Calculated properties

| formula | symmetry | system | functional | remark | result |
|---|---|---|---|---|---|
| triclinic Al2Ga3InAs6 | No. 1 | Sn substituting for In (Sn_{In}), 1 in 4 | r²SCAN | - | lattice constant a 4.065 Å; lattice constant b 7.068 Å; lattice constant c 10.78 Å; mean distance from the doped site to its 4 nearest neighbours 2.601 Å; change in volume per atom 0.740 % |
| tetragonal PdNdSb2 | No. 129 | Pt substituting for Pd (Pt_{Pd}), 25% Pt | PBEsol | doubtful: the k-mesh, or the interpolation on it, may be too coarse | lattice constant a 4.409 Å; lattice constant c 9.690 Å; change in volume per atom -0.067 % |
| A15 Mo3Pt | Pm-3n | Li substituting for Pt, 1 in 8 | r²SCAN | - | lattice constant a 4.973 Å; mean distance from the doped site to its 12 nearest neighbours 2.736 Å; change in volume per atom -0.679 % |
| hexagonal Zr5GeSb3 | No. 193 | Bi substituting for Sb (Bi_{Sb}), 1 in 12 | r²SCAN | - | lattice constant a 8.683 Å; lattice constant c 5.871 Å; mean distance from the doped site to its 13 nearest neighbours 3.240 Å; change in volume per atom 0.441 % |
| tetragonal In6ZnY | No. 123 | Sn substituting for In (Sn_{In}) (site 1 of 2), 1 in 24 | r²SCAN | - | lattice constant a 6.683 Å; lattice constant c 4.323 Å; mean distance from the doped site to its 12 nearest neighbours 3.266 Å; change in volume per atom 0.130 % |
| Ta5MoN6 | P31m | C substituting for N (next to 5 Ta), 1 in 18 | r²SCAN | - | lattice constant a 5.205 Å; lattice constant c 5.788 Å; mean distance from the doped site to its 5 nearest neighbours 2.134 Å; change in volume per atom 0.227 % |
| AlSb | - | Br substituting for Sb (Br_{Sb}), 1 in 16 | r²SCAN | - | lattice constant a 6.187 Å; mean distance from the doped site to its 4 nearest neighbours 2.807 Å; change in volume per atom 0.507 % |
| Sr3BeN2O | P4/mmm | Li substituting for Be, 1 in 4 | r²SCAN | - | lattice constant a 3.749 Å; lattice constant c 8.678 Å; mean distance from the doped site to its 2 nearest neighbours 1.842 Å; change in volume per atom 1.383 % |
| tetragonal Zn3Mg2S4Se | No. 119 | - | HSE06 | - | lattice constant a 3.933 Å; lattice constant c 28.01 Å; density 3.465 g/cm³; mean distance to the nearest neighbour 2.399 Å; shortest distance between two atoms 2.365 Å |
| rhombohedral CdSe | No. 160 | - | r²SCAN | - | lattice constant a 4.340 Å; lattice constant c 31.85 Å |
| tetragonal AuNi2Sc | No. 123 | - | r²SCAN | - | lattice constant a 3.922 Å; lattice constant c 3.662 Å |
| tetragonal BaTeSe2 | No. 99 | - | r²SCAN | - | lattice constant a 5.417 Å; lattice constant c 4.340 Å; density 5.514 g/cm³; mean distance to the nearest neighbour 2.957 Å; mean distance from Se to its 2 nearest neighbours 2.789 Å |
| tetragonal AgRuLa2C | No. 123 | Mg substituting for Ag (Mg_{Ag}), 1 in 6 | r²SCAN | - | lattice constant a 5.365 Å; lattice constant c 3.909 Å; mean distance from the doped site to its 8 nearest neighbours 3.374 Å; change in volume per atom 0.511 % |
| cubic IrMo3 | No. 223 | Pd substituting for Ir (Pd_{Ir}), 1 in 8 | r²SCAN | - | lattice constant a 4.968 Å; mean distance from the doped site to its 12 nearest neighbours 2.784 Å; change in volume per atom 0.056 % |
| U2Ir2Sn | P4/mbm | - | PBEsol | - | lattice constant a 7.579 Å; lattice constant c 3.490 Å; density 16.22 g/cm³; mean distance to the nearest neighbour 2.782 Å; shortest distance between two atoms 2.739 Å |
| Na2H4BO4Cl | P4/nmm | I substituting for Cl, 1 in 4 | r²SCAN | - | lattice constant a 7.368 Å; lattice constant c 4.813 Å; change in volume per atom 4.406 % |